cubic K3TeF (space group Pm-3m, cubic)
functional: AFQMC on the volume (with the RPA's size correction and r²SCAN+rVV10's curve)
auxiliary-field QMC bulk modulus B: 26 GPa
V_0 (AFQMC): 28.40 A^3/atom

tetragonal KPN2 (space group I-42d, tetragonal)
functional: AFQMC on the volume (with the RPA's size correction and r²SCAN's curve)
auxiliary-field QMC bulk modulus B: 155 GPa
V_0 (AFQMC): 12.30 A^3/atom